Computed values

Calculations on BH2* dissociation to BH* + H* at the (0001) surface of ruthenium with harmonic transition-state theory on rev-vdW-DF2 (remark: this method missed its lab check on barriers) yield a log10 of the forward rate constant in s⁻¹ (200 °C) of 12.2, a log10 of the forward rate constant in s⁻¹ (300 °C) of 12.5, a log10 of the forward rate constant in s⁻¹ (400 °C) of 12.8 and a log10 of the backward rate constant in s⁻¹ (300 °C, per site at unit coverages) of 11.4. With HSE, we obtain for W_Hf in HfZrO4 in Pc (spin state with total moment 3 μB for defect charge -1 and 2 μB for defect charge -2) (remark: one charge is never the lowest (negative U); from an extrapolated curve; such barriers missed their lab check, and real ones can be far lower) a classical capture barrier from the configuration-coordinate curves (electron capture at charge -1) of 0.06 eV and a Marcus capture barrier (electron capture at charge -1) of 0.07 eV. With r²SCAN, we obtain for P on O's site in monoclinic HfO2 in P21/c (on the O site with 3 Hf neighbours at a mean 2.08 Å, net spin 1 μB at charge 0 and 0 μB at charge -1) (remark: one charge is never the lowest (negative U); the host also self-traps holes; such energies were too low in their lab check) a vertical emission energy if radiative (hole capture at charge -1) of 1.67 eV and a vertical photoionization energy (hole release from charge 0) of 3.46 eV. With LAK on r²SCAN geometries, we obtain for an In atom (neighbours O at 2.05, 2.13, 2.13, 2.22 and 2.29 Å; nearest metal Ga at 3.27 Å; 2.25 Å from the defect) at an O vacancy (charge +1; the missing O was bonded to 4 In; nearest metals In at 2.2 Å, In at 2.3 Å, In at 2.3 Å, In at 2.4 Å and In at 3.6 Å) in amorphous indium gallium oxide with an atomic In:Ga ratio of 3:1 (remark: a learned potential made the glass; it may ionize in a larger cell; this form is never the stable one in HSE06) a net s spin on the atom (in its PAW sphere) of 0.017 electrons, a net p spin on the atom (in its PAW sphere) of 0.014 electrons and a net d spin on the atom (in its PAW sphere) of 0.007 electrons. With r²SCAN, we obtain for an O atom (bonded to 1 In, 1 Ga and 2 Zn; 3.78 Å from the defect) at an O vacancy holding one H (charge +1; as H on metal; the missing O was bonded to 2 In, 1 Ga and 1 Zn; nearest metals Zn at 2.1 Å, Ga at 2.2 Å, In at 2.6 Å, In at 2.7 Å and Ga at 3.3 Å) in underdense amorphous InGaZnO4 of density 4.75 g/cm³ (remark: not checked against measurements; a learned potential made the glass; without the cell's charged background, about 0.2 eV higher per unit of positive charge; with the core hole its sign may differ) an initial-state O 1s binding-energy shift (relative to its element's mean in the defect-free film) of 0.10 eV and an initial-state O 1s binding-energy shift (relative to the same atom without the defect) of 0.07 eV. With ωB97M-V/SMD//B3LYP-D4, we obtain for the aqueous cleavage of the Ge-O bond of Ge(GeH3)3-OH (a cluster model of germanium) by HF with H3O⁺ (3 additional explicit water molecules, 1 M preassociated etchant, associative pathway) (remark: this method missed its lab check) a gas-phase electronic part of the Gibbs energy barrier at 25 °C of -110.5 kJ/mol, a continuum solvation part of the Gibbs energy barrier at 25 °C of 57.1 kJ/mol, a zero-point part of the Gibbs energy barrier at 25 °C of 8.1 kJ/mol, a thermal enthalpy part of the Gibbs energy barrier at 25 °C of 2.2 kJ/mol and an entropic (-TΔS) part of the Gibbs energy barrier at 25 °C of 53.1 kJ/mol. With PBEsol ΔSCF on r²SCAN+rVV10 geometries, we obtain for a Ru atom (in C8H10O2Ru; bonded to 6 C, and to O and 2 Mo of the surface) of reacted tricarbonyl(2,3-dimethylbutadiene)ruthenium (split into C8H10O2Ru (on Mo and O) and CO (on Mo)) on Mo(110), with half a layer of O in threefold hollows (2×1) (coverage 0.89 per nm²) (remark: not checked against measurements; other products may be lower; less sure for a transition metal in a compound) a core-level Ru 3d5/2 binding-energy shift (relative to Ru bonded to 7 C in gaseous Ru(dmbd)(CO)3, after adding the adsorbate-free surface's work function) of -1.52 eV. With r²SCAN with spin–orbit coupling, we obtain for Hf5Rh2In4 in Pbam (r2SCAN structure, axes c < a < b) a mean Fermi velocity of 5.20 ×10⁵ m/s. Calculations on TiN in Fm-3m ([111] compression with full transverse and shear relaxation) with r²SCAN yield a transverse strain (along [1-10], at 21% compressive strain) of 8.2 % and a transverse strain (along [1-10], at 22% compressive strain) of 8.9 %. Calculations on the loss of one H atom from adsorbed CH2CCHCCH to the Al/Ir-terminated IrAl(110) surface, leaving CHCCHCCH* and H* with optB88-vdW//rev-vdW-DF2 (remark: the same calculation in rev-vdW-DF2 missed its lab check) yield an activation barrier from the adsorbed reactant of 0.67 eV and an energy of the transition state relative to the gas-phase reactant of -2.72 eV. With DFT-LDA, we obtain for Ca/Zr co-substituted wurtzite AlN with cation-site fractions of 8.33% Ca and 8.33% Zr ((0001) film, 0% epitaxial strain, one Al40Ca4Zr4N48 SQS supercell) (remark: not checked against measurements) a static permittivity perpendicular to c (at fixed strain) of 9.38 and a static permittivity along c (at fixed strain) of 11.83. With HSE, we obtain for N on O's site next to a vacancy of O in α-Al2O3 in R-3c (charge 0, spin 1/2, about C1 symmetry, nucleus: N with 4 Al at 1.83 to 1.88 Å, part of the defect, 4.12 Å from the atom with the most spin) a net p spin on the atom (in its PAW sphere) of 0.040 electrons. Calculations on an In atom (bonded to 6 O; 3.80 Å from the defect) at an O vacancy holding one H (charge +1; as H on metal; the missing O was bonded to 1 In and 2 Ga; nearest metals Ga at 1.8 Å, In at 2.0 Å, Ga at 2.7 Å, Zn at 3.2 Å and In at 3.3 Å) in amorphous 2:1:1 indium-gallium-zinc oxide with r²SCAN (remark: not checked against measurements; a learned potential made the glass; without the cell's charged background, about 0.2 eV higher per unit of positive charge; with the core hole its sign may differ) yield an initial-state In 1s binding-energy shift (relative to its element's mean in the defect-free film) of -0.12 eV and an initial-state In 1s binding-energy shift (relative to the same atom without the defect) of 0.00 eV. With r²SCAN-D4//ωB97X-D3(BJ), we obtain for the gas-phase ion-pair formation e⁻ + Mn(allyl)2 → Mn(allyl)⁺ + allyl⁻ + e⁻ (remark: not checked against measurements; a ground state's spin is unsure) a thermochemical threshold energy at 0 K of 8.70 eV. Calculations on Sb on Ti's site in rock-salt TiC in Fm-3m with GGA-PBEsol (remark: not checked against measurements) yield a relaxation volume of 6.0 Å³, a slope of the formation energy with tensile biaxial strain in the (001) plane of -157 meV/% and a slope of the formation energy with tensile strain under uniaxial stress along [100] of -64 meV/%. Calculations on the reaction H(g) → H(surface) on rearranged form of bare C54-TiSi2(001), after adsorbing 15.3 H per nm² (1.57 nm² cell) with r²SCAN+rVV10 (remark: not checked against measurements; a rebuilt layer, which a real surface needn't reach) yield a mean reaction energy (from zero up to this coverage) of -2.52 eV. Calculations on MoCoB in Pnma (r2SCAN structure, axes b < a < c) with LAK + Boltzmann transport with a constant relaxation time (remark: the same calculation in r2SCAN missed its lab check on Hall coefficients for a constant mean free path) yield an ordinary weak-field Hall coefficient at 295 K (negative if electron-like) (field along a) of 9.33 ×10⁻¹⁰ m³/C, an ordinary weak-field Hall coefficient at 295 K (negative if electron-like) (field along b) of 11.8 ×10⁻¹⁰ m³/C, an ordinary weak-field Hall coefficient at 295 K (negative if electron-like) (field along c) of -6.71 ×10⁻¹⁰ m³/C and an ordinary weak-field Hall coefficient at 295 K (negative if electron-like) (averaged over directions) of 4.79 ×10⁻¹⁰ m³/C. With r²SCAN, we obtain for the (H_i + O_i) complex in alpha-quartz SiO2 (charge state -1) (remark: such values missed their lab check; the frozen core may make Si's shifts 10 to 20% too large) an initial-state Si 2p binding-energy shift from the perfect crystal (one atom 1.3 Å from the defect's centre) of -1.60 eV, an initial-state Si 2p binding-energy shift from the perfect crystal (one atom 2.3 Å from the defect's centre) of -1.48 eV, an initial-state Si 2p binding-energy shift from the perfect crystal (one atom 3.4 Å from the defect's centre) of -0.56 eV, an initial-state Si 2p binding-energy shift from the perfect crystal (one atom 3.8 Å from the defect's centre) of -1.26 eV and an initial-state Si 2p binding-energy shift from the perfect crystal (one atom 3.9 Å from the defect's centre) of -0.48 eV. With DD-RSH-CAM, we obtain for interstitial H in 2H-WS2 in P63/mmc (remark: a charge may not be stable; not checked against measurements) a zero phonon line (hole capture at charge 0) of 1.02 eV, a relaxation energy (hole capture at charge 0) of 0.68 eV, a mean phonon energy (hole capture at charge 0) of 51 meV, a lower bound on the Huang Rhys factor (hole capture at charge 0) of 13.3 and a classical barrier to nonradiative capture (hole capture at charge 0) of 0.04 eV. Calculations on La2Pd2Pb in P4/mbm (relaxed using the r2SCAN functional) with HSE yield a mean Fermi velocity of 5.96 ×10⁵ m/s. Calculations on F absorbed interstitially just under the Si-terminated Mo3Si(110) surface (F coverage of 1.5 atoms/nm², most favorable site at most 2.15 Å beneath the surface) with rev-vdW-DF2 yield a height of F above the clean surface's top atoms of -2.82 Å, a distance from F to the nearest Si of 1.85 Å, a distance from F to the nearest Mo of 2.14 Å and a Bader charge of F of -0.93 e. Calculations on the reaction butanal → C4H7O* + H* (by C-H scission) on bare Co(0001) (0.84 nm² cell) with RPBE//r²SCAN+rVV10 (remark: not checked against measurements) yield a reaction energy (from the separated reactants to the adsorbed products) of -0.05 eV. With transition-state theory on r²SCAN+rVV10, we obtain for the reaction O-H* + Hf(OtBu)4 → O-Hf(OtBu)3* + tBuOH (Hf(OtBu)4 = tetrakis(tert-butoxo)hafnium) on β-Si3N4(0001) with mixed OH/NH termination (6.0 and 6.0 groups per nm², respectively) (in-plane cell area 1.50 nm², pressure of the gas 10 Pa) (remark: this method missed its lab check on sticking probabilities; the slab has a lower form) a Arrhenius activation energy of the reaction from the adsorbed state (250 °C) of 0.27 eV, a log10 of the prefactor of the reaction from the adsorbed state in s⁻¹ (250 °C) of 10.7, a log10 of the rate constant of the reaction from the adsorbed state in s⁻¹ (250 °C) of 8.1, a log10 of the reverse rate constant in s⁻¹ (250 °C) of 4.3 and a log10 of the reaction probability per collision (250 °C) of -3.7. With scalar-relativistic PBE0, we obtain for the isolated neutral Ca–Mn diatomic system (lowest-lying state found, measured from the free-atom dissociation limit) (remark: not checked against measurements) an interaction energy (1.8 Å apart) of 2.978 eV, an interaction energy (2 Å apart) of 2.024 eV, an interaction energy (2.2 Å apart) of 1.511 eV, an interaction energy (2.4 Å apart) of 0.867 eV, an interaction energy (2.6 Å apart) of 0.466 eV and an interaction energy (2.8 Å apart) of 0.291 eV. With rev-vdW-DF2, we obtain for the surface step CuCl* + H* → Cu* + HCl* on a Cu(111) surface (remark: this method puts whole depositions too far uphill) a reaction energy (each species adsorbed separately) of 1.17 eV. With PBEsol (partly with r²SCAN force constants) + T-matrix and Boltzmann transport, we obtain for Pb_Si in Si (electrically neutral) (remark: the same calculation in r2SCAN missed its lab check; rough, as it's largely extrapolated to long waves) a lattice thermal conductivity at 300 K (1e21 defects/cm³) of 14.9 W/(m K). With HSE, we obtain for the (As_N + Va_Ga) complex in GaN (charge -2, spin 1/2, about Cs symmetry, nucleus: Ga with 4 N at 1.87 to 1.98 Å, 3.09 Å from the atom with the most spin, mean of 3 alike) (remark: the isotropic part lacks core polarization) an isotropic ⁶⁹Ga hyperfine coupling a of -18.6 MHz and an axial ⁶⁹Ga hyperfine coupling b (A∥ = a + 2b) of 0.40 MHz. Calculations on the carbon-depositing step CCHCH2CCCHCHC* → CHCHCCCH2CHC* + C* on the (111) face of iridium with rev-vdW-DF2 (remark: not checked against measurements) yield a reaction energy (each species adsorbed separately) of 0.31 eV. Calculations on one He atom in amorphous SiBCN with 8% H (modelled as Si28B24N54C8H10) (at one cell's bottleneck, in a ring of 8 Si, 3 B and 11 N atoms, centred 1.95 Å from the nearest atom of the undisturbed glass, closest contact He to H 1.99 Å) with r²SCAN+rVV10 (remark: not checked against measurements; the glass is a bond-switching model) yield a barrier to permeation (highest point of the easiest path through the glass, relative to the free gas) of 0.24 eV, a barrier to diffusion (highest point of the easiest path through the glass, relative to the lowest site) of 0.29 eV and a zero-point correction to the barrier to permeation of 0.04 eV. Calculations on a vacancy of Al in wurtzite AlN in P63mc (charge -2, spin 1/2, about Cs symmetry, nucleus: Al with 4 N at 1.88 to 1.90 Å, 4.62 Å from the atom with the most spin, mean of 2 alike) with PBEsol on HSE06 geometries yield a net spin on the atom (in its Voronoi cell) of 0.003 electrons. Calculations on the reaction Mo(NH2)Br3* → MoBr3* + NH2* on Mo/N-terminated β-Mo2N(001) with harmonic transition-state theory on RPBE//rev-vdW-DF2 (remark: a reactant or product has no intact minimum; further bonds break past the saddle) yield a log10 of the forward rate constant in s⁻¹ (200 °C) of 1.3, a log10 of the forward rate constant in s⁻¹ (300 °C) of 3.3 and a log10 of the forward rate constant in s⁻¹ (400 °C) of 4.8. With RPBE ΔSCF on r²SCAN+rVV10 geometries, we obtain for a surface W atom (bonded to 10 W, and to C of the adsorbate; level with the adsorbate-free surface's top heavy atom) beside intact adsorbed 1,2,4-triazole on bare W(110) (coverage 0.88 per nm²) (remark: its lab check passed, but had no case like this) a core-level W 4f7/2 binding energy (from the Fermi level, calibrated to one measured line) of 31.18 eV and a core-level W 4f7/2 binding-energy shift (relative to the substrate's own line) of -0.21 eV.